Simulation summary

compound & space group & case & functional & remark & result \\
\hline
S-vacancy–2H complex near the interface of an amorphous Al2O3 overlayer on monolayer MoS2 & - & 1.5 Å inside the MoS2 monolayer, measured from interface 1 & HISS & one site in one model; not checked against measurements & reaction energy for passivation exchanging atoms with gas-phase H2, Fermi level at mid-gap of monolayer MoS2, exothermic negative -2.10 eV \\
amorphous In-Ga-Zn oxide (In:Ga:Zn = 1:3:2) & - & Zn atom (bonded to 3 O; to 4 O without the defect; 2.40 Å from the defect) at an O vacancy with one H 3.6 Å away (charge -1; as H on metal; the missing O was bonded to 1 Ga and 3 Zn; the metals nearest to the vacant site are Zn at 1.2 Å, Ga at 1.6 Å, Zn at 2.4 Å, Ga at 3.0 Å and Ga at 3.5 Å) & LAK on r2SCAN geometries & such values missed their lab check; a learned potential made the glass; metals trap two of the electrons, and in HSE06 such forms are almost never as stable as charge +1 & C_Q(⁶⁷Zn) 36.3 MHz \\
initially bare W(110), after adsorbing 4.7 I per nm² & - & 0.85 nm² cell & r2SCAN+rVV10 & from a provisional projection & initial-state average ICOHP of the back bonds to W left unbroken, for surface W that gains 1 added I neighbors -2.60 eV; back-bond strength as mean ICOHP after modification, intact W–W bonds of surface W bonded to 1 added I -2.53 eV \\
BN & F-43m & O on N's site next to a vacancy of B, charge -1, spin 1/2, about Cs symmetry, nucleus: B with 4 N at 1.51 to 1.59 Å, 1.51 Å from the atom with the most spin & HSE06 & in a test radical the isotropic part was over 25% off the all-electron value & principal ¹¹B hyperfine coupling constant of smallest magnitude -13.4 MHz; boron-11 HFC principal value (second largest in magnitude) -20.9 MHz; ¹¹B hyperfine tensor eigenvalue of largest magnitude -21.7 MHz; core spin-polarisation contribution to the ¹¹B Fermi contact term 2.14 MHz \\
bare GaP(110) surface & - & etch step *GaCl2 + HCl(g) → *GaCl2-Cl + H (on 1 P), where Cl is shared with Ga (HCl splitting its H-Cl bond; once the site has reacted with 2 HCl), periodic surface cell, 1.25 nm² in area & transition-state theory on ωB97M-V//r2SCAN+rVV10 & not checked against measurements & log10 of the rate per vacant site in s⁻¹ for barrier crossing from the gas phase, 1 Torr and 25 °C 3.8; log10 of the rate per vacant site in s⁻¹ for barrier crossing from the gas phase, 1 Torr and 250 °C 3.3; log10 of the rate per vacant site in s⁻¹ for barrier crossing from the gas phase, 1 Torr and 600 °C 3.1; log10 of the first-order rate constant in s⁻¹ for barrier crossing from an intermediate at 25 °C -8.0; log10 of the first-order rate constant in s⁻¹ for barrier crossing from an intermediate at 250 °C 0.9; log10 of the first-order rate constant in s⁻¹ for barrier crossing from an intermediate at 600 °C 5.7 \\
polar orthorhombic HfO2 (space group 29) with cation-site Sr at 6.25% and compensating O vacancies on 3.12% of the O sublattice & - & ε = 0% (biaxial), (111) film, Hf30Sr2O62 SQS supercell, uniform P reversal along the tetragonal-mediated path & r2SCAN+rVV10 & this method missed its lab check; the tetragonal structure is distorted; real films switch at far lower fields & Ec,int from the path's maximum slope, forward direction 16.4 MV/cm; intrinsic coercive field from the maximum slope of the switching path, backward 9.1 MV/cm \\
ferroelectric o-phase (Pca21) HfO2 (001) layer between two grounded Ti-terminated TiN (111) contacts & - & 8 cation planes thick, rock-salt TiN strained to fit the film, abrupt single-domain model, polarization counted from cubic fluorite, with 1/2 F added for each outermost cation at its top interface, at the top electrode & PBEsol on r2SCAN+rVV10 geometries & the same calculation in r2SCAN+rVV10 missed its lab check; includes any change in the interface's bonding & ferroelectric modulation of the electron barrier height (polarisation away from minus towards the electrode) 0.46 eV \\
hydroxylated monoclinic HfO2(-111), with 2.3 terminal OH and 2.3 bridging OH per nm² & - & surface O atom (bonded to H and Hf, and to Al of the adsorbate; 0.1 Å above the adsorbate-free surface's top heavy atom) beside the adsorbed product of the step O-H* + AlMe3 → O-AlMe2* + CH4, coverage 0.76 per nm² & r2SCAN on r2SCAN+rVV10 geometries & the product may have lower forms & Q_Bader of O (ground state) -1.41 e; final-state Bader charge of O, including the core-hole charge -0.92 e \\
Si-H bond breaking of Si(GeH3)3-H, modeling SiGe, by HF together with H3O⁺ in aqueous medium & - & direct reaction with 1 M pre-associated etchant without forming an adduct, 3 extra explicit solvent waters & r2SCAN-D4/SMD//B3LYP-D4 & this method missed its lab check; the change with temperature is unreliable & log₁₀(k_TST/s⁻¹) per bond (80 °C, [preassociated etchant] = 1 M) -3.3 \\
net reaction RhF6(gas) + 3 Zn(C2H5)2(gas) → Rh(solid) + 3 ZnF2(gas) + 3 C2H4(gas) + 3 C2H6(gas) & - & - & optB88-vdW//rev-vdW-DF2 & this method missed its lab check, putting depositions too far uphill & electronic reaction energy ΔEr -8.05 eV; Gibbs free energy of reaction at 200 °C and 1 bar partial pressure of each gas -11.38 eV; Gibbs free energy of reaction at 300 °C and 1 bar partial pressure of each gas -12.04 eV; Gibbs free energy of reaction at 400 °C and 1 bar partial pressure of each gas -12.68 eV \\
dimerized Si0.5Ge0.5(100)-(2×1) with all dimer atoms singly capped by hydrogen & - & etch step F2(g) → F (on a further Ge and a further Si) + F (on the site's own Si), with the surface's Ge-Si parted (the first reaction of F2 near the Si-Ge dimer bond of (*GeH)(*Si)2SiH), at a site with one Si that starts bonded to H at 1.49, Si at 2.35, Si at 2.36 and Ge at 2.46 Å, 1.22 nm² cell & r2SCAN+rVV10 & its k-points omit Γ, so the gap may be too wide; one random arrangement of the alloy & position of the slab's highest filled level prior to reaction, with the vacuum level set to zero -5.06 eV; LUMO level of the slab before the etch step (E_vac = 0) -3.38 eV \\
bare Au(111) & - & ordered monolayer of C6H6O (R-OH → RO* + ½ H2, R = phenyl), 3.92 molecules per nm², 2 per cell & rev-vdW-DF2 & this kind of calculation missed its lab check; without the herringbone reconstruction & monolayer height, measured from the uncoated surface's highest atom to the molecules' highest atom with H omitted 4.8 angstrom \\